Computed values

formula & symmetry & method & mean distance from the In site to its 6 nearest neighbours [Å] \\
\hline
InSbSe3 & Cc & DFT-PBEsol & 2.984 \\
In2Hf2O7 & C2/m & DFT-r2SCAN & 2.214 \\